Simulation summary

## Cu2CdGeTeS3 in Cm, monoclinic
r2SCAN+rVV10 results
bulk elastic modulus: 72 GPa